{"formula": "wurtzite GaN with Mg on 8.33% of the cation sites and Zr on 8.33% of the cation sites", "case": "(0001) film at 0% biaxial strain, one quasi-random Ga40Mg4Zr4N48 cell", "xc": "r²SCAN+rVV10", "effective coordination number of N": 3.9, "mean bond length of N [Å]": 1.966}
{"formula": "MoOF4(ads) on H-precovered Mo(110) with an H areal density of 10.7 × 10^14 cm⁻²", "case": "1.12 nm² surface supercell", "xc": "rev-vdW-DF2", "remark": "this method missed its lab check on clean surfaces; it may split as it lands", "change in adsorption energy from the clean surface (positive if weaker) [eV]": 0.65}
{"formula": "the reaction MoH2Cp2* → MoH2(cyclo[CCHCHCHCH])(Cp)* + H* on Mo/N-terminated β-Mo2N(001)", "xc": "rev-vdW-DF2", "remark": "it probably has a faster way to split", "C-H distance in the transition state (breaking bond) [Å]": 1.53, "magnitude of the transition state's imaginary frequency (rigid slab) [cm-1]": 1035, "net Bader charge on the adsorbate in the transition state [e]": -1.44, "zero-point correction to the forward barrier [eV]": -0.15}
{"formula": "clean Co(0001) surface", "case": "Mo atom (bonded to 6 C, and to 2 Co of the surface) of intact adsorbed Mo(CO)6, surface coverage 1.19 nm⁻²", "xc": "PBEsol ΔSCF on r²SCAN+rVV10 geometries", "remark": "its lab check passed, but had no case like this; its calibration, in a metal, may not carry over; at best metastable, as a reacted form is lower; less sure for a transition metal in a compound", "core-level Mo 3d5/2 binding energy (from the Fermi level, calibrated to one measured line) [eV]": 227.84}
{"formula": "fifth intermediate in the aqueous cleavage of the Si-N bond of Si(NH2)F2-N(SiH3)2 (a cluster model of silicon nitride) by H3PO4", "case": "3 further explicit waters, etchant at 1 mol/L, associative path; at this point: adduct", "xc": "B3LYP-D4/C-PCM", "Si-N distance (bond to the leaving group) [Å]": 1.968}
{"formula": "gas-phase dissociation GeMe3(NHMe)⁺ → GeMe2(NHMe) + CH3⁺", "xc": "ωB97M-V//ωB97X-D3(BJ)", "remark": "not checked against measurements", "dissociation energy at 0 K [eV]": 5.36}
{"formula": "a free-standing (001) film of 6 cation layers cut from polar orthorhombic (Pca21) Hf0.5Zr0.5O2", "case": "polar axis c, Hf and Zr in alternate planes, with 1 × (O replaced by 2 Cl) on each face per 26 Å² cell, faces named by its polarization as cut", "xc": "PBEsol on r²SCAN+rVV10 geometries", "remark": "not checked against measurements; the film left that phase as it relaxed, and what it became depends on the search", "excess energy per surface area (mean of both faces, relative to the crystal and free HCl and H2O at 0 K) [J/m²]": 0.970, "energy relative to the bulk monoclinic (P21/c) phase and free HCl and H2O at 0 K [meV per cation]": 322.6, "vacuum level at the polarization's positive face minus that at its negative face [eV]": -0.06}
{"formula": "amorphous SiO2 with 4.1 OH per nm²", "case": "MoCl5 adsorbed on a full inhibitor layer of 1,3-diisopropylimidazol-2-ylidene (bound by IiPr + H* → C9H17N2*; 0.7 per nm²), 1.45 nm² cell", "xc": "transition-state theory on optB88-vdW//r²SCAN+rVV10", "remark": "not checked against measurements; one patch of a glass that a learned potential made; the slab has a lower form; with estimated vibrations", "Arrhenius activation energy of molecular desorption (400 °C) [eV]": 2.25, "log10 of the rate constant of molecular desorption in s⁻¹ (250 °C)": -2.7, "log10 of the rate constant of molecular desorption in s⁻¹ (400 °C)": 2.2, "log10 of the rate constant of molecular desorption in s⁻¹ (550 °C)": 5.2}
{"formula": "RuAl", "sg": "Pm-3m", "case": "in hydrostatic tension", "xc": "DFT-PBEsol", "remark": "not checked against measurements; in r2SCAN an instability sets in before the peak", "ideal hydrostatic tensile strength (first peak of the true stress) [GPa]": 35.7, "engineering mean linear strain at the peak stress [%]": 16}
{"formula": "gas-phase dissociative electron attachment e⁻ + Nb(vinyl)Cl4 → Nb(vinyl)Cl3 + Cl⁻", "xc": "r²SCAN-D4//ωB97X-D3(BJ)", "remark": "not checked against measurements", "thermochemical threshold energy at 0 K [eV]": -0.25}
{"formula": "unsupported 2-cation-layer (001) slab cleaved from ferroelectric o-ZrO2 (Pca21)", "case": "polar axis along c, F⁻ added to the positive face and F substituted for O on the negative face, 1 of each per 27 Å² cell, face polarity as cut", "xc": "r²SCAN+rVV10", "remark": "not checked against measurements; the film left that phase as it relaxed, and what it became depends on the search", "excess stress per face along the cell's 5.06 Å edge (positive if tensile) [N/m]": -0.21, "excess stress per face perpendicular to the cell's 5.06 Å edge (positive if tensile) [N/m]": -1.10, "magnitude of the shear excess stress per face along the cell's 5.06 Å edge [N/m]": 0.92}
{"formula": "bare m-HfO2(-111) surface", "case": "ligand transfer O* + MoF6 → O-MoF5* + F*, which hands F to a top Hf atom (originally bonded to 6 O), surface unit cell of 1.31 nm²", "xc": "transition-state theory on RPBE//r²SCAN+rVV10", "remark": "not checked against measurements; a higher saddle may lie on the way", "log10 of the rate constant of crossing the barrier in s⁻¹ (from the adsorbed state, 150 °C)": 10.3, "log10 of the rate constant of crossing the barrier in s⁻¹ (from the adsorbed state, 250 °C)": 10.7, "log10 of the rate constant of crossing the barrier in s⁻¹ (from the adsorbed state, 350 °C)": 11.1}
{"formula": "CF2CCHC(CF2)O(ads) → CFCCHC(CF2)O(ads) + F(ads) on Al-terminated θ-phase CuAl2(001)", "xc": "optB88-vdW//rev-vdW-DF2", "remark": "not checked against measurements", "reaction energy (each species adsorbed separately) [eV]": -2.04}
{"formula": "wurtzite GaN", "sg": "P63mc", "case": "Ag on Ga's site, charge -2, no free-carrier scattering, 1e20 defects/cm³", "xc": "r²SCAN + T-matrix and Boltzmann transport", "remark": "this method missed its lab check on dopants that give free carriers; the defect's scattering is probably a little low", "mean phonon-defect scattering rate (1 THz) [ns⁻¹]": 0.19, "mean phonon-defect scattering rate (1.5 THz) [ns⁻¹]": 2.0, "mean phonon-defect scattering rate (2 THz) [ns⁻¹]": 160, "mean phonon-defect scattering rate (3 THz) [ns⁻¹]": 39, "mean phonon-defect scattering rate (4 THz) [ns⁻¹]": 64, "mean phonon-defect scattering rate (6 THz) [ns⁻¹]": 78}
{"formula": "cubic Y2O3", "sg": "Ia-3", "case": "P_O center", "xc": "r²SCAN with HSE06 band edges", "remark": "the host's gap may be too narrow; this method missed its lab check", "transition level above valence band (+1/-1) [eV]": 3.41, "transition level below conduction band (+1/-1) [eV]": 2.24}
{"formula": "clean (0001)-oriented α-Al2O3 surface", "case": "Br atom (bonded to Al of the surface) of reacted HBr (split into Br (on Al) and H (on O)), surface coverage 0.73 nm⁻²", "xc": "r²SCAN+rVV10", "remark": "other products may be lower", "bond length Br-Al (to the surface) [Å]": 2.28, "height above the adsorbate-free surface's top heavy atom [Å]": 2.8}
{"formula": "gaseous Y(EtCp)", "case": "name: (ethylcyclopentadienyl)yttrium", "xc": "ωB97M-V//ωB97X-D3(BJ)", "Y 4d share of the extra electron's orbital in the relaxed anion [%]": 67, "C 2p share of the extra electron's orbital in the relaxed anion [%]": 15, "share of the extra electron's orbital in the relaxed anion that lies outside the free atoms' occupied shells [%]": 17, "root-mean-square radius of the extra electron's orbital in the relaxed anion [Å]": 1.9}
{"formula": "bare a-InGaZnO4 surface", "case": "surface Zn atom (bonded to 3 O, and to N of the adsorbate; 1.6 Å below the adsorbate-free surface's top heavy atom) beside reacted SiH3(NMe2) (split into C2H8NSi (on O and Zn) and H (on Ga)), surface coverage 0.86 nm⁻²", "xc": "r²SCAN ΔSCF on r²SCAN+rVV10 geometries", "remark": "its lab check passed, but had no case like this; one small patch, and a learned potential made the glass; other products may be lower", "core-level Zn 2p3/2 binding-energy shift (relative to the substrate's own line) [eV]": 0.12, "initial-state part of the Zn 2p3/2 shift (relative to the substrate's own line) [eV]": 0.07, "final-state (screening) part of the Zn 2p3/2 shift (relative to the substrate's own line) [eV]": 0.05}
{"formula": "Ti vacancy in a stack of monoclinic HfO2(001) between Ti3AlC(001) electrodes", "case": "first atomic layer on the electrode side of interface 1, site bound to 4 Al, 1 C and 1 O, 7.5×10¹³ defects/cm²", "xc": "DFT-PBEsol", "remark": "one site in one model; includes another atom's leaving its site; not checked against measurements", "formation energy at the electrode's Fermi level (against hcp Ti) [eV]": 2.97}
{"formula": "Ge diffusion in the fcc Cu matrix, away from grain boundaries", "xc": "RPBE", "remark": "the same calculation in r2SCAN missed its lab check", "activation energy including any defect formation [eV]": 1.52}
{"formula": "gaseous NbMe4", "case": "name: tetramethylniobium", "xc": "ωB97M-V//ωB97X-D3(BJ)", "Nb 4d share of the orbital emptied by vertical ionization [%]": 87, "H 1s share of the orbital emptied by vertical ionization [%]": 10, "root-mean-square radius of the orbital emptied by vertical ionization [Å]": 1.4}
{"formula": "gaseous BHMe", "case": "name: hydrido(methyl)boron", "xc": "ωB97X-D3(BJ)", "B-H distance (center to ligand) [Å]": 1.198, "B-C distance [Å]": 1.546, "C-B-H angle [degrees]": 128}
{"formula": "a single Cu adatom on one layer of pseudomorphic Ir on Ru(0001)", "xc": "DFT-PBEsol", "remark": "not checked against measurements; the added element's arrangement is assumed", "hopping diffusion barrier in the easiest direction [eV]": 0.136}
{"formula": "e + CF3CH=CHCF3 → CF3CHCHCF2 + F+ + 2e (dissociative ionization, gas phase)", "case": "parent molecule: (E)-1,1,1,4,4,4-hexafluoro-2-butene", "xc": "B2GP-PLYP-D3(BJ)//ωB97X-D3(BJ)", "remark": "this method's mean absolute error is over its lab check's limit", "thermochemical threshold energy at 0 K [eV]": 22.12}
{"formula": "solid Zr(C14H14)Cl2 (C14H14 has SMILES c1c[cH-]c(C2CCC2c2ccc[cH-]2)c1)", "case": "molecular crystal, space group P21/c, 4 formula units per primitive cell", "xc": "rev-vdW-DF2", "remark": "this method missed its lab check on differences between like compounds; this functional's sublimation energies depend on the pseudopotentials", "static sublimation energy (no vibrations) [kJ/mol]": 128.8, "sublimation enthalpy at 298 K (estimated as the static energy minus 2RT) [kJ/mol]": 123.9, "energy to separate the crystal into unrelaxed molecules [kJ/mol]": 134.3, "energy change of a free molecule on relaxing from its shape in the crystal [kJ/mol]": -5.5}
{"formula": "rutile-type TiO2", "case": "(110) film clamped to the lattice of RhO2, space group Cmm2, the ideal rutile cell's axes a ≤ b", "xc": "r²SCAN+rVV10", "remark": "not checked against measurements; undoped rutile TiO2 comes out much too soft", "mean polar displacement of Ti along a [Å]": 0.000, "mean polar displacement of Ti along b [Å]": 0.000, "mean polar displacement of Ti along c [Å]": 0.127}
{"formula": "GaAs", "case": "Mg_Ga center, most favourable atomic arrangement for each defect charge", "xc": "DFT (r2SCAN)", "relaxation volume (charge -1, Fermi level at the valence band top) [Å³]": 6.9, "relaxation volume (charge -1, Fermi level at the conduction band bottom) [Å³]": -10.8, "slope of the formation energy with tensile biaxial strain in the (001) plane (charge -1, Fermi level at the valence band top) [meV/%]": -36, "slope of the formation energy with tensile strain under uniaxial stress along [110] (charge -1, Fermi level at the valence band top) [meV/%]": -18}
{"formula": "Si(111) with one F on each top Si atom", "case": "etch step (*Si)SiF3 + F2(g) → *SiF + SiF4(g) (F2 breaking the last Si-Si back bond; once the site has reacted with 2 F2), surface unit cell of 1.15 nm²", "xc": "RPBE//r²SCAN+rVV10", "remark": "not checked against measurements; an adsorbed atom starts beneath the surface; other bonds change too; the product probably lies well above its usual form", "reaction energy (from the separated reactants to the separated products) [eV]": -6.98}
{"formula": "HfO2/SiO2 on strained Si0.75Ge0.25(001) with the in-plane lattice constant of Si", "case": "Si atom (bonded to 1 O at 1.64 Å and 2 Ge at 2.37 Å; 0.0 Å from the defect's centre; 0.4 Å into the Si0.75Ge0.25 from the Si0.75Ge0.25/SiO2 interface at the channel's lower face) at a Si dangling bond (backed by two Ge and one O) (charge 0; spin moment 1 μB; 0.4 Å into the Si0.75Ge0.25 from the Si0.75Ge0.25/SiO2 interface at the channel's lower face) in a stack", "xc": "hybrid DFT (HSE06)", "remark": "one small model of the interface; the alloy is an ordered stand-in", "intrinsic-atomic-orbital (IAO) charge of Si (ground state) [e]": 0.57}
{"formula": "Se + SiH3 dissociation channel of the isolated Se(SiH3) molecule", "xc": "B2GP-PLYP-D3(BJ)//ωB97X-D3(BJ)", "remark": "not checked against measurements", "bond dissociation energy at 0 K [eV]": 3.12}
{"formula": "a-In–Ga–Zn–O with cation ratio In:Ga:Zn = 10:1:1", "case": "O atom (bonded to 4 In; 3.84 Å from the defect) at interstitial H (charge +1; as a hydroxyl; nearest metals In at 2.6 Å, In at 2.6 Å, Ga at 2.7 Å, In at 3.1 Å and Zn at 3.2 Å)", "xc": "DFT (r2SCAN)", "remark": "such values missed their lab check; a learned potential made the glass", "quadrupole coupling C_Q of ¹⁷O [MHz]": 1.31, "field-gradient asymmetry η": 0.59}
{"formula": "a-In–Ga–Zn–O with cation ratio In:Ga:Zn = 5:1:6", "case": "Ga atom (bonded to 4 O; 3.36 Å from the defect) at interstitial H (charge +1; as a hydroxyl; nearest metals Zn at 2.6 Å, Ga at 2.7 Å, Zn at 2.8 Å, Zn at 2.8 Å and In at 2.9 Å)", "xc": "HSE06 on r²SCAN geometries", "remark": "such values missed their lab check; a learned potential made the glass", "quadrupole coupling C_Q of ⁷¹Ga [MHz]": -18.0}